{"compound": "gaseous ZnEtBr⁻", "system": "doublet, anion of: bromo(ethyl)zinc", "method": "ωB97X-D3(BJ)", "distance from the zinc centre to a ligand carbon atom [Å]": 2.045, "Zn–Br distance [Å]": 2.477, "angle Br-Zn-C [deg]": 114}